{"compound": "Cd1 Pb2 Se1 Te2", "space_group": "I-4m2", "method": "LDA", "remark": "without LO-TO splitting", "top optical phonon [cm-1]": 147}